NiIrZn₂ (P4/mmm) by r2SCAN meta-GGA → hyperbolic spectral bandwidth Δ(ħω) 0.00 eV
Sn₃GeO₅ (P2₁) by r2SCAN meta-GGA → one-dimensional rms displacement of Sn atoms at 298 K 0.116 Å, one-dimensional rms displacement of Ge atoms at 298 K 0.082 Å, one-dimensional rms displacement of O atoms at 298 K 0.112 Å